AgTe2Se [I4/mmm] / DFT-r2SCAN (remark: doubtful: the cell and its end members may not have kept one structure) / energy of mixing from AgTe3 and AgSe3 in the Im-3m structure: -28.12 meV/atom